Simulation summary

r2SCAN predicts that HfMnZn2 (R3m, rhombohedral) has a net moment of 0.44 μB per atom.
r2SCANh predicts that cupric oxide (Cccm, orthorhombic) has a net moment of 0.00 μB per atom.
r2SCAN predicts that CuBO2 (I-4) has a net moment of 0.00 μB per atom.
r2SCAN+rVV10 predicts that In2V2Te5 (R-3m, rhombohedral) has a net moment of 0.00 μB per atom.
r2SCAN predicts that Zn2GeN2 (P1, triclinic) has a net moment of 0.00 μB per atom.
r2SCAN predicts that Cr2Co4P3 (Pnma, orthorhombic) has a net moment of 0.00 μB per atom.
PBEsol gives CoNi (P-6m2, hexagonal) a net moment of 1.16 μB per atom. In the lab, CoNi (Fm-3m) shows a saturation moment per atom of 1.2 μB (extrapolated to 0 K and infinite field, magnetic induction).
r2SCAN gives La2MoO6 (P-3, trigonal) a net moment of 0.00 μB per atom.
r2SCAN predicts that Sc4BN5 (Pca21, orthorhombic) has a net moment of 0.00 μB per atom.
r2SCAN predicts that Ca5GeP2 (P21/m, monoclinic) has a net moment of 0.00 μB per atom.
LAK gives CsRb2Na2SiP3 (Cmce, orthorhombic) a net moment of 0.00 μB per atom.
r2SCAN+U gives Sr2Mn(CO3)F5 (P21/c, monoclinic) (remark: the magnetic order is undecided) a net moment of 0.33 μB per atom.
r2SCAN+rVV10 gives Rb2CuPd2S4 (Fmmm, orthorhombic) a net moment of 0.00 μB per atom.
r2SCAN+rVV10 predicts that Pd5As3 (Pmmn, orthorhombic) has a net moment of 0.00 μB per atom.
r2SCAN gives Ga6Se (P21/c) a net moment of 0.00 μB per atom.
r2SCAN gives Mn2CoB4 (Pmmm) a net moment of 0.00 μB per atom.
r2SCAN+rVV10 predicts that Cr2Te2O9 (C2/c, monoclinic) has a net moment of 0.00 μB per atom.
r2SCAN predicts that SiB24C (P-4n2, tetragonal) has a net moment of 0.00 μB per atom.
r2SCAN predicts that manganese(II) phosphide (P-3m1, trigonal) has a net moment of 0.00 μB per atom.
r2SCAN+U gives Ca4MgO5 (C2/m) a net moment of 0.00 μB per atom.
r2SCAN+rVV10 gives Re2RuZn2P3 (I4mm, tetragonal) (remark: the magnetic order is undecided) a net moment of 0.07 μB per atom.
r2SCAN predicts that tetragonal BaCoS2 (P4/nmm, tetragonal) has a net moment of 0.00 μB per atom.
r2SCAN+U gives FeSbO3 (Pnma, orthorhombic) a net moment of 0.00 μB per atom.
r2SCAN predicts that rock-salt CsF (Fm-3m) has a net moment of 0.00 μB per atom.
r2SCAN+rVV10 predicts that MoPNSe3 (Pmc21, orthorhombic) has a net moment of 0.00 μB per atom.
r2SCAN+rVV10 gives HfSbPS6 (P21) a net moment of 0.00 μB per atom.
r2SCAN+U predicts that DyNiPtO4 (C2/c, monoclinic) (remark: 4f moments left out; the magnetic order is undecided) has a net moment of 0.00 μB per atom.
r2SCAN+U+rVV10 gives BaFe2O3(OH)2·7H2O (P-1, triclinic) a net moment of 0.00 μB per atom.
r2SCAN gives Gd2RuO5 (C2/c, monoclinic) a net moment of 0.00 μB per atom.
r2SCAN+rVV10 gives ZnGa2HfS6 (C2) a net moment of 0.00 μB per atom.
r2SCAN+rVV10 predicts that LaYSiS5 (Pmc21) has a net moment of 0.00 μB per atom.
r2SCAN+U gives tetratitanium heptoxide (P1, triclinic) a net moment of 0.00 μB per atom.